Simulation summary

With LAK on r2SCAN geometries, we obtain for an O atom (bonded to 2 In and 2 Zn; 3.70 Å from the defect) at an O vacancy (charge +2; the missing O was bonded to 1 In, 1 Ga and 1 Zn; nearest metals Ga at 2.2 Å, In at 2.3 Å, Zn at 2.3 Å, Zn at 2.7 Å and Zn at 3.2 Å) in amorphous InGaZnO4 cooled from the melt at 3 K/ps (remark: such values missed their lab check; a learned potential made the glass) an electric quadrupole coupling constant C_Q of the O-17 nucleus of 2.01 MHz.